Computed values

crystal	theory	remark	result
gas-phase reaction SiH3Me + H2O → SiH2Me(OH) + H2	ωB97M-V//PBE0-D3(BJ)	-	ΔH(298 K) of reaction -79.7 kJ/mol; ΔG_rxn at 298 K and 1 bar -74 kJ/mol; ΔG_rxn at 500 K and 1 bar -71 kJ/mol; ΔG_rxn at 700 K and 1 bar -70 kJ/mol
ligand redistribution WCl5(g) + SiH(CH3)3(g) → WHCl4(g) + SiCl(CH3)3(g)	CCSD(T)//ωB97X-D3(BJ)	not checked against measurements; strong spin-orbit coupling is left out	molar reaction enthalpy ΔrH at T = 298 K -29.1 kJ/mol
gas-phase reaction Sc(OtBu)3 + H2O → Sc(OH)(OtBu)2 + tBuOH	r2SCAN-D4//PBE0-D3(BJ)	not checked against measurements	ΔH(298 K) of reaction 10.4 kJ/mol
the gas-phase reaction RuCl3 → RuCl2 + Cl	CCSD(T)//PBE0-D3(BJ)	not checked against measurements; the program warned about an electronic state; spin-orbit coupling is treated only roughly	enthalpy change for the reaction at 298 K 209.8 kJ/mol
gas-phase silylation NiCp2 + SiH4 → Ni(SiH3)Cp + CpH	PW6B95-D3(BJ)//ωB97X-D3(BJ)	not checked against measurements	molar reaction enthalpy ΔrH at T = 298 K 151.3 kJ/mol
gas-phase silylation Mo(CH2CHCH2)Cp(CO)2 + SiH4 → Mo(CH2CHCH2)(SiH3)(CO)2 + CpH	r2SCAN-D4//ωB97X-D3(BJ) (ωB97X-V for some structures)	not checked against measurements	molar reaction enthalpy ΔrH at T = 298 K 222.8 kJ/mol
gas-phase reaction Ti(NHtBu)(NMe2)3 → Ti(NH2)(NMe2)3 + Me2C=CH2	ωB97M-V//PBE0-D3(BJ)	not checked against measurements	ΔH(298 K) of reaction 69.4 kJ/mol; ΔG_rxn at 298 K and 1 bar 9 kJ/mol; ΔG_rxn at 500 K and 1 bar -33 kJ/mol; ΔG_rxn at 700 K and 1 bar -76 kJ/mol
gas-phase reaction PH2(NEt2) → PH3 + EtN=CHMe	PBE0-D3(BJ)	not checked against measurements	ΔH(298 K) of reaction 63.2 kJ/mol; molar reaction entropy Δ_rS_m at 298 K and 1 bar 164 J/(mol K)